Calculated properties

With r2SCAN, we obtain for Ba5AlRu2O11 in Pnma a nearest neighbours (Al–O) of 1.74 Å, a nearest neighbours (Ru–O) of 1.87 Å and a nearest neighbours (Ba–O) of 2.50 Å.
Calculations on Sc₂TiIr₃ in Cmmm with r2SCAN yield a nearest neighbours (Ti–Ir) of 2.63 Å and a nearest neighbours (Sc–Ir) of 2.76 Å.
With r2SCAN, we obtain for YMgAgAu in F-43m a nearest neighbours (Mg–Ag) of 3.00 Å, a nearest neighbours (Y–Ag) of 3.00 Å and a nearest neighbours (Y–Au) of 3.00 Å.
With r2SCAN, we obtain for HfPdP in P6̄2m a nearest neighbours (Pd–P) of 2.41 Å and a nearest neighbours (Hf–P) of 2.60 Å.
With r2SCAN+rVV10, we obtain for Ni₃PdTe₈ in C2/m a nearest neighbours (Ni–Te) of 2.56 Å and a nearest neighbours (Pd–Te) of 2.67 Å.
With r2SCAN, we obtain for NbGe in P2₁2₁2₁ a nearest neighbours (Nb–Ge) of 2.58 Å and a nearest neighbours (Ge–Ge) of 2.63 Å.
Calculations on Sc₆SbP₂Se₃ in C2/m with r2SCAN yield a nearest neighbours (Sc–P) of 2.60 Å, a nearest neighbours (Sc–Se) of 2.69 Å and a nearest neighbours (Sc–Sb) of 2.81 Å.
Calculations on Y₆CoZn in I4/mmm with r2SCAN yield a nearest neighbours (Y–Co) of 3.02 Å, a nearest neighbours (Y–Zn) of 3.02 Å and a nearest neighbours (Y–Y) of 3.39 Å.
Calculations on Pd6Cu2Sn in C2/m with r2SCAN yield a nearest neighbours (Pd–Cu) of 2.60 Å and a nearest neighbours (Pd–Sn) of 2.65 Å.
Calculations on CrPaS4 in C2/c with r2SCAN yield a nearest neighbours (Cr–S) of 2.41 Å and a nearest neighbours (Pa–S) of 2.57 Å.
Calculations on vacancy-ordered double perovskite potassium hexachloropalladate(IV) in Fm3̄m with r2SCAN yield a nearest neighbours (Pd–Cl) of 2.33 Å and a nearest neighbours (K–Cl) of 3.45 Å.
With r2SCAN+rVV10, we obtain for Sr₂SnN in Cmcm a nearest neighbours (Sr–N) of 2.54 Å and a nearest neighbours (Sn–Sn) of 3.08 Å.
Calculations on Sc₂PdAl₈ in P4/mmm with r2SCAN yield a nearest neighbours (Pd–Al) of 2.52 Å, a nearest neighbours (Al–Al) of 2.84 Å and a nearest neighbours (Sc–Al) of 2.88 Å.
Calculations on Sc₂Au₂Sn in P4/mbm with r2SCAN yield a nearest neighbours (Au–Au) of 2.79 Å, a nearest neighbours (Sc–Au) of 2.80 Å and a nearest neighbours (Au–Sn) of 2.98 Å.
With r2SCAN, we obtain for Sc₂NiGa₃ in Cm a nearest neighbours (Ni–Ga) of 2.37 Å, a nearest neighbours (Ga–Ga) of 2.52 Å, a nearest neighbours (Sc–Ga) of 2.85 Å and a nearest neighbours (Sc–Ni) of 2.85 Å.
With r2SCAN, we obtain for Mg₅PdSn in P4/mmm a nearest neighbours (Mg–Sn) of 2.90 Å, a nearest neighbours (Mg–Mg) of 2.91 Å and a nearest neighbours (Mg–Pd) of 2.91 Å.
Calculations on C₁₆H₃₂N₆NiO₁₄ in P1̄ with r2SCAN+rVV10 yield a nearest neighbours (H–O) of 0.97 Å, a nearest neighbours (H–C) of 1.08 Å, a nearest neighbours (C–O) of 1.25 Å, a nearest neighbours (N–N) of 1.31 Å, a nearest neighbours (N–C) of 1.36 Å and a nearest neighbours (N–Ni) of 2.05 Å.
With r2SCAN+rVV10, we obtain for Rb2K2ZnSb2 in R-3m a nearest neighbours (Zn–Sb) of 2.47 Å, a nearest neighbours (K–Sb) of 3.48 Å and a nearest neighbours (Rb–Sb) of 3.73 Å.
With r2SCAN, we obtain for Er₂Ni₃B₆ in Cmmm a nearest neighbours (B–B) of 1.73 Å, a nearest neighbours (Ni–B) of 2.11 Å and a nearest neighbours (Er–B) of 2.71 Å.
With r2SCAN, we obtain for KBi(NO₃)Cl₃ in P2₁/c a nearest neighbours (N–O) of 1.25 Å, a nearest neighbours (Bi–Cl) of 2.57 Å and a nearest neighbours (K–O) of 2.82 Å.
Calculations on K3ScU2O9 in P-3m1 with r2SCAN yield a nearest neighbours (U–O) of 2.03 Å, a nearest neighbours (Sc–O) of 2.13 Å and a nearest neighbours (K–O) of 2.93 Å.
With r2SCAN, we obtain for V₁₂Au₃Ge in Pmmm a nearest neighbours (V–V) of 2.38 Å, a nearest neighbours (V–Ge) of 2.66 Å and a nearest neighbours (V–Au) of 2.71 Å.
With r2SCAN+rVV10, we obtain for GdUTe₄ in Imm2 a nearest neighbours (Te–Te) of 3.04 Å, a nearest neighbours (Gd–Te) of 3.06 Å and a nearest neighbours (U–Te) of 3.08 Å.
Calculations on CsPbCrCl₆ in P312 with r2SCAN+U+rVV10 yield a nearest neighbours (Cr–Cl) of 2.37 Å, a nearest neighbours (Pb–Cl) of 2.87 Å and a nearest neighbours (Cs–Cl) of 3.42 Å.
With r2SCAN+rVV10, we obtain for FrLiAt2 in P4/nmm a nearest neighbours (Li–At) of 2.79 Å and a nearest neighbours (Fr–At) of 3.94 Å.
With r2SCAN, we obtain for TiTaMo₆ in P4/mmm a nearest neighbours (Mo–Mo) of 2.74 Å, a nearest neighbours (Ti–Mo) of 2.74 Å and a nearest neighbours (Ta–Mo) of 2.75 Å.
Calculations on FeRh₅Pd₂ in I4/mmm with r2SCAN yield a nearest neighbours (Fe–Rh) of 2.65 Å, a nearest neighbours (Rh–Rh) of 2.65 Å and a nearest neighbours (Pd–Pd) of 2.69 Å.
With r2SCAN+rVV10, we obtain for CdIn₄I₆ in P4/mnc a nearest neighbours (Cd–I) of 2.88 Å and a nearest neighbours (In–I) of 3.40 Å.
Calculations on La₂Zn₅Ga₃ in Ibam with r2SCAN yield a nearest neighbours (Zn–Ga) of 2.49 Å and a nearest neighbours (La–Ga) of 3.26 Å.
With r2SCAN+U, we obtain for MnRhTaO₆ in P4₂nm a nearest neighbours (Mn–O) of 1.89 Å, a nearest neighbours (Ta–O) of 1.94 Å and a nearest neighbours (Rh–O) of 2.01 Å.
Calculations on Ca₃Mg₂Zn₉ in Immm with r2SCAN yield a nearest neighbours (Zn–Zn) of 2.56 Å, a nearest neighbours (Mg–Zn) of 2.73 Å and a nearest neighbours (Ca–Zn) of 3.06 Å.
Calculations on NbPt₆Ga in P4/mmm with r2SCAN yield a nearest neighbours (Nb–Pt) of 2.77 Å, a nearest neighbours (Pt–Pt) of 2.77 Å and a nearest neighbours (Pt–Ga) of 2.79 Å.